cubic Y₂O₃ (Ia3̄), O-site F neighboring an Y vacancy defect, charge -2, on the Y site with 6 O at 2.28 Å, atom: Y with 5 O at 2.12 to 2.36 Å and 1 F at 2.40 Å, 2.4 Å from the defect
functional: PBEsol ΔSCF on r2SCAN geometries
remark: such values missed their lab check, which had only other elements
Y 3d XPS chemical shift vs. the equivalent site in the defect-free crystal: -0.43 eV
Y 3d core-level binding energy shift relative to the average over Y sites in the perfect crystal: -0.46 eV